DFT results

| Compound | Space group | System | Theory | Remark | Result |
|---|---|---|---|---|---|
| La2Rh3Pt | R-3m | - | MACE-MPA-0 (machine-learned potential) | without LO-TO splitting | highest phonon wavenumber at q = 0 (without LO–TO splitting) 208 cm⁻¹ |
| α-zirconium monosilicide | Pnma | - | r2SCAN+rVV10 | - | density of electronic states g(E) within roughly 0.2 eV on either side of the Fermi level 0.239 states/eV per atom |
| Ti2VSi2Ge | Cmmm | - | LDA | doubtful: it includes the strain energy of another functional's geometry | E_form -0.49 eV/atom |
| K2HfRuO6 | Fm-3m | fixed K2NbRuO6 cell | PBEsol+DMFT | - | largest paramagnetic-state d-shell local moment at long times 1.054 μB; max. instantaneous d moment 1.947 μB; QP mass enhancement 1.888 |
| RbCa2BO3Br2 | R32 | - | SevenNet-l3i5 (machine-learned potential) | - | min. optical phonon freq. at Γ (imag. as negative) 21.29 cm⁻¹ |
| Ta2B | R3m | - | SCAN | - | density of electronic states g(E) within roughly 0.2 eV on either side of the Fermi level 0.589 states/eV per atom |
| Mg2Cd2SSe2Te | Amm2 | - | HSE12s | - | computed Eg^dir 2.034 eV |
| MgCuTeF | P4/nmm | - | PBEsol | - | average volume per atom 16.4 A^3/atom |
| BeZnSe2 | R-3m | - | WC | - | density of electronic states g(E) within roughly 0.2 eV on either side of the Fermi level 0.231 states/eV per atom; average Fermi velocity 4.317 10⁵ m/s |
| CsBeP | P63/mmc | - | PBEsol | without LO-TO splitting | highest phonon wavenumber at q = 0 (without LO–TO splitting) 585 cm⁻¹ |
| BaSrSeSO8 | P3m1 | - | r²SCAN | - | average volume per atom 17.8 A^3/atom |
| TaMnIrAl | F-43m | uniaxial strain ∥ [111]: -0.75% | HSE06 | - | min. optical phonon freq. at Γ (imag. as negative) 179.0 cm⁻¹ |